Formula & System & Functional & Remark & Solution energy (taking up rock-salt MgO and giving off corundum) [eV per Mg] & Magnitude of the change on doping in the vacuum-level step [eV] \\
\hline
freestanding (0001)-oriented α-Al$_{2}$O$_{3}$ (corundum structure, R-3c) film 7 cation layers thick & indexing cell 4.8 × 4.8 × 13.0 Å, 2×2 surface supercell, bare faces, 2 Mg-for-Al and 1 O vacancy per 78 Å² cell, centrally placed dopants & r²SCAN+rVV10 & not checked against measurements & 1.643 & 0.00 \\